BGaP2 (P-4m2, No. 115) was studied in LDA, where its elastic-constant Debye temperature TD equals 633.3 K.